DFT results

HSE06+D3 run on Bi₂SSeI₂ in Pm, sheet, N = 2 layers finished: mean distance to the closest neighbouring atom = 2.874 Å, thickness between the outermost atoms = 10.95 Å, average spacing between adjacent layers = 7.025 Å
r2SCAN run on alpha-Sr2CrO4 in I4/mmm, (001) surface, 18.8 Å film finished: mean distance to the closest neighbouring atom = 2.104 Å, film thickness measured between the outermost atomic centers = 16.62 Å, separation of the closest pair of atoms = 1.893 Å
r2SCAN run on CaPtGe in P-62m, (10-10) surface, 6.1 Å film finished: mean distance to the closest neighbouring atom = 2.665 Å, film thickness measured between the outermost atomic centers = 4.932 Å, separation of the closest pair of atoms = 2.531 Å
r2SCAN run on (001)-oriented AgCu₃ surface in Imma, 14.8 Å thick film finished: mean distance to the closest neighbouring atom = 2.541 Å, film thickness measured between the outermost atomic centers = 13.06 Å, separation of the closest pair of atoms = 2.469 Å
r2SCAN run on (100)-oriented CaZrP surface in P4/nmm, 10.3 Å thick film finished: mean distance to the closest neighbouring atom = 2.831 Å, film thickness measured between the outermost atomic centers = 8.509 Å, separation of the closest pair of atoms = 2.658 Å
r2SCAN run on (100)-oriented Ti₃GaN surface in P4/mbm, 5.7 Å thick film finished: mean distance to the closest neighbouring atom = 2.101 Å, film thickness measured between the outermost atomic centers = 4.718 Å, separation of the closest pair of atoms = 1.883 Å
HSE06 run on Al4AsSb3 in P3m1, (11-20) surface, 6.4 Å film finished: mean distance to the closest neighbouring atom = 2.566 Å, film thickness measured between the outermost atomic centers = 4.851 Å, separation of the closest pair of atoms = 2.407 Å
r2SCAN run on (112̄0)-oriented In₅N₃As₂ surface in R3̄m, 6.9 Å thick film finished: mean distance to the closest neighbouring atom = 2.369 Å, film thickness measured between the outermost atomic centers = 6.740 Å, separation of the closest pair of atoms = 2.155 Å
r2SCAN run on (101̄0)-oriented ZrRh₃Ge₂ surface in P6₃/mmc, 7.3 Å thick film finished: mean distance to the closest neighbouring atom = 2.502 Å, film thickness measured between the outermost atomic centers = 6.005 Å, separation of the closest pair of atoms = 2.386 Å
HSE06+D3 run on ZrSn₂SSe₅ in Cm, sheet, 1-layer-thick film finished: mean distance to the closest neighbouring atom = 2.630 Å, thickness between the outermost atoms = 3.354 Å, a-axis lattice constant = 3.784 Å, cell length b = 19.69 Å
PBEsol run on GdSeO3Cl in Pnma, (010) surface, 3.5 Å film finished: mean distance to the closest neighbouring atom = 1.974 Å, film thickness measured between the outermost atomic centers = 2.569 Å, separation of the closest pair of atoms = 1.713 Å
PBEsol run on americium(III) chloride (AmCl₃) in P6₃/m, (0001) surface plane, 8.2 Å thick film finished: mean distance to the closest neighbouring atom = 2.686 Å, film thickness measured between the outermost atomic centers = 6.839 Å, separation of the closest pair of atoms = 2.661 Å